{"formula": "Pt3YbRb", "sg": "P-3m1", "xc": "r2SCAN", "largest local moment [μ_B]": 0.47, "magnetisation μ0M [T]": 0.05, "absolute spin polarisation at the Fermi level [%]": 83, "ferromagnetic stabilization energy relative to the lowest competing magnetic order [meV per magnetic atom]": 2}